Computed values

Calculations on Ti3CdC2 in P3m1 with r2SCAN meta-GGA (remark: the magnetic order is undecided) yield a largest atomic magnetic moment of 0.13 Bohr magnetons, a μ0M of 0.00 T, an absolute DOS spin polarization at EF of 1 % and a min(E_non-FM) − EFM of 0.0 meV per magnetic atom.
With DFT (PBEsol), we obtain for Sc4SbI5 in C2/m a shear elastic modulus of 19 GPa and a Young's modulus E of 46 GPa.
With r2SCAN+rVV10, we obtain for Bi2OF3 in Pn-3m a cell volume per atom of 15.9 Å³/atom.
Experiment gives ZrO2 (phase not stated) a density of 5.9 g/cm³ and a cohesive energy of 7.7 eV per atom (heat of atomization, solid oxide). With r2SCAN meta-GGA, we obtain for antipolar orthorhombic ZrO2 a ρ_calc of 6.04 g/cm^3, an E_hull (compound itself excluded from the hull) of 13 meV atom⁻¹ and a cohesive energy of 7.52 eV per atom.